First-principles data

formula, case, functional, length of the Al–N bond to the leaving group [Å], imaginary frequency (absolute value) [1/cm], incipient Al–O bond length [Å], entering group–reaction centre–leaving group angle [°]
first transition state in the aqueous cleavage of the Al-N bond of Al(OH)2(H2O)-NHAl(OH)2(H2O) (a cluster model of AlN) by H2O2 (keeping its O-O bond), "3 further explicit waters, etchant at 1 mol/L, a path on which the metal first binds the new group; at this point: Al-O forms and 2 H transfers", B3LYP-D4/C-PCM, 1.934, 1054, 2.027, 85